When CaIr4Si3 [P4/mmm] is calculated with r²SCAN, the net magnetization is 0.00 Bohr magnetons per atom.
We ran rev-vdW-DF2 on Ti3Re2Cd [P4/mmm] and found that its net magnetization is 0.00 Bohr magnetons per atom.
When CrUO4 [Pbcn] is calculated with r²SCAN, the net magnetization is 0.67 Bohr magnetons per atom.
We ran r²SCAN on Ni3Zn5 [Cmmm] and found that its net magnetization is 0.00 Bohr magnetons per atom.
When Ag2HgSiSe3S [Pmn21] is calculated with HSE, the net magnetization is 0.00 Bohr magnetons per atom.
When zinc-blende BeTe is calculated with HSEsol, the net magnetization is 0.00 Bohr magnetons per atom.
When PbSnO4 [P3121] is calculated with r²SCAN, the net magnetization is 0.00 Bohr magnetons per atom.
When GdMgIn [P-62m] is calculated with r²SCAN (remark: the magnetic order is undecided), the net magnetization is 0.00 Bohr magnetons per atom.